{"compound": "CO2 adsorbed on amorphous SiO2 with 4.1 OH per nm²", "system": "coverage 0.69 per nm², intact", "method": "ωB97M-V//r2SCAN+rVV10", "remark": "the same calculation in r2SCAN+rVV10 missed its lab check; one small patch, and a learned potential made the glass; the surface is metastable, as it has a lower form; at best metastable, as a reacted form is lower in r2SCAN+rVV10", "adsorption energy (negative if bound) [eV]": -0.40}
{"compound": "zinc-blende SiGe", "system": "Ge self-interstitial, ordered alloy, total magnetic moment 1 μB for q = +1 and 0 μB for q = 0, metastable configuration for q = +1", "method": "HISS", "remark": "one charge is never the lowest (negative U); the same atoms are lower as another defect; one vibration describes it poorly; from an extrapolated curve; such barriers missed their lab check, and real ones can be far lower", "classical capture barrier from the configuration-coordinate curves (electron capture at charge +1) [eV]": 0.67}
{"compound": "the gas-phase reaction Ti(C5Me5)(OiPr)3 → Ti(C5Me5)H(OiPr)2 + Me2CO", "method": "r2SCAN-D4//PBE0-D3(BJ)", "remark": "not checked against measurements", "activation enthalpy at 298 K (one step) [kJ/mol]": 206.4}
{"compound": "the reaction Mo(NH)Br* → Mo(HBr)N* on Mo/N-terminated β-Mo2N(001)", "method": "harmonic transition-state theory on rev-vdW-DF2", "remark": "this method missed its lab check on barriers; a lower path, on which other bonds change too, may exist; only an estimate, as no saddle converged", "log10 of the forward rate constant in s⁻¹ (200 °C)": -14.0, "log10 of the forward rate constant in s⁻¹ (300 °C)": -9.1, "log10 of the forward rate constant in s⁻¹ (400 °C)": -5.7, "log10 of the backward rate constant in s⁻¹ (300 °C)": 10.6}
{"compound": "In-Ga-O in the amorphous phase (In:Ga at. ratio 1:1)", "system": "O atom (of a hydroxyl; neighbours In at 2.17 Å (which has 5 O), In at 2.34 Å (6 O), In at 2.59 Å (7 O); H at 0.980 Å; 0.98 Å from the defect) at interstitial H (charge +1; as a hydroxyl; nearest metals In at 2.7 Å, In at 2.7 Å, In at 2.9 Å, Ga at 2.9 Å and In at 3.0 Å)", "method": "LAK on r2SCAN geometries", "remark": "such values missed their lab check; a learned potential made the glass", "quadrupole coupling C_Q of ¹⁷O [MHz]": -5.51, "field-gradient asymmetry η": 0.06}
{"compound": "amorphous indium gallium zinc oxide with an atomic ratio of In:Ga:Zn = 2:2:1", "system": "O atom (bonded to 2 In, 1 Ga and 1 Zn at 1.94 to 2.22 Å), quenched sample no. 8, free of defects", "method": "HSE06 on r2SCAN geometries", "remark": "such values missed their lab check; a learned potential made the glass", "quadrupole coupling C_Q of ¹⁷O [MHz]": 1.29}
{"compound": "baddeleyite-type HfO₂", "system": "Mo in an interstitial position, M_tot = 0 μ_B at q = +6, M_tot = 1 μ_B at q = +5", "method": "HSE06 hybrid DFT", "remark": "an unsure charge correction; the host also self-traps holes; such energies were too low in their lab check", "vertical photoionization energy (hole release from charge +6) [eV]": 1.23}
{"compound": "the gas-phase reaction Al(CH3CH(CH2)CH3)2(CH3O) → Al(CH3CH(CH2)CH3)(CH3O)(CH3) + CH3CHCH2", "method": "optB88-vdW//PBE0-D3(BJ)", "remark": "the same calculation in ωB97M-V missed its lab check", "reaction enthalpy at 298 K [kJ/mol]": 71.0}
{"compound": "amorphous indium gallium zinc oxide with an atomic ratio of In:Ga:Zn = 3:2:1", "system": "In atom (bonded to 5 O; 3.81 Å from the defect) at an O vacancy holding one H (charge -1; as H on metal; the missing O was bonded to 3 In and 1 Ga; nearest metals Ga at 2.0 Å, In at 2.3 Å, In at 2.3 Å, In at 2.8 Å and Zn at 3.5 Å)", "method": "HSE06 on r2SCAN geometries", "remark": "such values missed their lab check, which had only other elements; a learned potential made the glass; it may ionize in a larger cell; metals trap two of the electrons, and in HSE06 such forms are almost never as stable as charge +1; includes a lasting rearrangement of the glass", "quadrupole coupling C_Q of ¹¹⁵In [MHz]": -240}
{"compound": "reaction Ru(acac)* + O* → Ru(CH3C(O)CHC(CH2)O)* + OH* on Ru(10-11)", "system": "acac: acetylacetonate", "method": "harmonic transition-state theory on rev-vdW-DF2", "remark": "this method missed its lab check on barriers; the barrier may be too low, as DFT didn't follow the whole path", "log10 of the backward rate constant in s⁻¹ (300 °C, per site at unit coverages)": 4.0}
{"compound": "aniline adsorbed on bare cubic TaN(100), distorted", "system": "coverage 0.65 per nm², intact", "method": "vdW-DF2", "remark": "the same calculation in r2SCAN+rVV10 missed its lab check; the thin slab distorts; the surface is metastable, as it has a lower form", "adsorption energy (negative if bound) [eV]": -1.04}
{"compound": "hydrogen-terminated silicon (110) with one Si-H bond per top-layer atom", "system": "etch step (*Si)(*SiH)SiF2 + H2O2(g) → (*Si)SiF2(OH) + *SiH(OH) (H2O2 breaking the Si-Si chain bond; once the site has reacted with 1 HF), simulation box with 1.25 nm² in-plane area", "method": "r2SCAN+rVV10", "remark": "not checked against measurements", "reaction energy (from the separated reactants to the product) [eV]": -4.92, "reaction energy (from the separated reactants to the product, at the best site found) [eV]": -5.01}
{"compound": "amorphous indium gallium zinc oxide with an atomic ratio of In:Ga:Zn = 2:3:1", "system": "O atom (neighbours Ga at 1.83 Å (which has 4 O), Ga at 1.84 Å (4 O), Zn at 2.35 Å (5 O), In at 2.37 Å (6 O)), quenched sample no. 1, free of defects", "method": "r2SCAN meta-GGA", "remark": "not checked against measurements; a learned potential made the glass", "initial-state O 1s binding-energy shift (relative to its element's mean in the defect-free film) [eV]": 0.06}
{"compound": "TiCp2Cl2 adsorbed on bare Cu(111)", "system": "adsorbed without dissociation, 1.14/nm²", "method": "rev-vdW-DF2", "shortest bond from adsorbate Cl to surface Cu [Å]": 2.55}
{"compound": "gas-phase reaction Ag(dmap) + H2O → Ag(OH) + Hdmap", "system": "dmap: 1-dimethylamino-2-propoxo", "method": "ωB97M-V//PBE0-D3(BJ)", "remark": "not checked against measurements; the saddle lies below the separated products; the reactants first form a complex; the barrier from the reactants' complex may be much higher", "activation enthalpy at 298 K (one step, from separated reactants) [kJ/mol]": -63.6, "Gibbs energy of activation at 298 K and 1 bar (one step, from separated reactants) [kJ/mol]": -16, "Gibbs energy of activation at 500 K and 1 bar (one step, from separated reactants) [kJ/mol]": 17, "Gibbs energy of activation at 700 K and 1 bar (one step, from separated reactants) [kJ/mol]": 50}
{"compound": "MoOF₄* + B* -> MoOF₃* + BF* on Mo (110)", "method": "optB88-vdW//rev-vdW-DF2", "remark": "this method puts whole depositions too far uphill", "reaction energy (each species adsorbed separately) [eV]": -0.95}
{"compound": "an isolated pair of neutral Na and Ir atoms", "system": "lowest electronic state found, head-on collision, by centre-of-mass energy", "method": "scalar-relativistic CCSD(T)", "remark": "not checked against measurements", "distance of closest approach (at 300 eV) [Å]": 0.758, "distance of closest approach (at 1000 eV) [Å]": 0.536}
{"compound": "adsorbed atomic Cu on Al/Cu-terminated CuAl(201̄) (C2/m phase)", "system": "lowest-energy (1×1) reconstruction found, cell with β = 125°", "method": "r2SCAN meta-GGA", "remark": "not checked against measurements; this form of the face wouldn't be stable in equilibrium", "Vineyard attempt frequency (across [0-10]) [THz]": 32, "magnitude of the saddle's imaginary frequency (across [0-10]) [THz]": 0.8}
{"compound": "In-Zn-O in the amorphous phase (In:Zn at. ratio 1:2)", "system": "Zn atom (bonded to 4 O; to 5 O without the defect; 2.43 Å from the defect) at an O vacancy (charge +2; the missing O was bonded to 3 In and 2 Zn; nearest metals Zn at 2.2 Å, In at 2.4 Å, In at 2.4 Å, Zn at 2.4 Å and In at 2.6 Å)", "method": "r2SCAN meta-GGA", "remark": "not checked against measurements; a learned potential made the glass; without the cell's charged background, about 0.2 eV higher per unit of positive charge; with the core hole its sign may differ", "initial-state Zn 1s binding-energy shift (relative to its element's mean in the defect-free film) [eV]": 0.13, "initial-state Zn 1s binding-energy shift (relative to the same atom without the defect) [eV]": 0.24}
{"compound": "low-density amorphous InGaZnO₄ (5.24 g/cm³)", "system": "Ga atom (neighbours O at 1.82, 1.85 and 1.93 Å; H at 1.55 Å; nearest metal In at 3.00 Å; 1.55 Å from the defect) at an O vacancy holding two H (charge 0; as two H on metals; the missing O was bonded to 2 Ga and 1 Zn; nearest metals Ga at 1.9 Å, Zn at 2.1 Å, Ga at 2.2 Å, In at 3.4 Å and Ga at 3.7 Å)", "method": "r2SCAN meta-GGA", "remark": "such values missed their lab check; a learned potential made the glass", "quadrupole coupling C_Q of ⁷¹Ga [MHz]": 26.5, "field-gradient asymmetry η": 0.76}
{"compound": "native cobalt oxide, modelled as wurtzite CoO(0001) with 5.7 bridging OH/nm²", "system": "reaction [C2H3O2]* + MoO2Cl2 → Cl* + [C2H3O2]MoO2Cl* at a full inhibitor layer of acetic acid (bound by AcOH + OH* → C2H3O2* + H2O; 5.7 per nm²), 1.40 nm² slab cell, gas phase at 10 Pa", "method": "transition-state theory on HSE06-D3(BJ)//r2SCAN+rVV10", "remark": "not checked against measurements; from a constrained structure, not a true saddle; its electronic state is in doubt; with estimated vibrations", "log10 of the forward rate per site in s⁻¹, ignoring the reverse reaction (400 °C)": 2.9}
{"compound": "O-covered C54-TiSi₂(111) surface with Si termination (atomic O adlayer)", "system": "slab area 1.36 × 10⁻¹⁴ cm² per cell", "method": "optB88-vdW//rev-vdW-DF2", "remark": "not checked against measurements; the surface itself rearranges; lies above a mixture of thinner and denser layers in rev-vdW-DF2", "mean formation energy per adsorbate (2.2 per nm², against O2(g)) [eV]": -3.67, "mean formation energy per adsorbate (4.4 per nm², against O2(g)) [eV]": -3.74, "mean formation energy per adsorbate (6.6 per nm², against O2(g)) [eV]": -3.85, "mean formation energy per adsorbate (8.8 per nm², against O2(g)) [eV]": -3.80, "mean formation energy per adsorbate (11.0 per nm², against O2(g)) [eV]": -3.78, "mean formation energy per adsorbate (13.2 per nm², against O2(g)) [eV]": -3.88}
{"compound": "polar orthorhombic (Pca21) ZrO2 with V on 12.5% of the cation sites and compensating vacancies on 3.12% of the cation sites", "system": "stress-free, one quasi-random Zr27V4O64 cell", "method": "r2SCAN+rVV10", "mean Bader charge of V [e]": 2.34, "mean Bader charge of Zr [e]": 2.69, "mean Bader charge of O [e]": -1.28}
{"compound": "antipolar orthorhombic (Pbca) Hf0.5Zr0.5O2 with La on 12.5% of the cation sites and F on 6.25% of the anion sites", "system": "stress-free, one quasi-random Hf14Zr14La4O60F4 cell", "method": "r2SCAN+rVV10", "remark": "not checked against measurements", "shortest edge of the pseudocubic cell [Å]": 5.111, "middle edge of the pseudocubic cell [Å]": 5.168, "longest edge of the pseudocubic cell [Å]": 5.301}